{"compound": "Rb2K4Tl2SeCl7", "space_group": "P1, No. 1", "system": "intermediate defect pair", "method": "HSE06", "calculated width of the largest electronic gap close to E_F [eV]": 2.613, "calculated gap between the highest occupied and lowest unoccupied levels [eV]": 2.613, "defect pairing energy (negative when pairing is favourable) [eV]": -1.334}
{"compound": "Ti5PdSb2", "space_group": "I4/mcm", "method": "r2SCAN", "DOS near E_F (about ±0.4 eV) [states/eV per atom]": 1.120}